Compound & Symmetry & Functional & Electric field gradient V$_{zz}$ at Rb [×10²¹ V/m²] & η$_{Q}$(Rb) & abs(C$_{Q}$) for Rb [MHz] & Highest NQR transition frequency for Rb [MHz] \\
\hline
Rb2Tl3PuO6 & C2/m & r2SCAN+U & 5.52 & 0.37 & 17.8 & 9.12 \\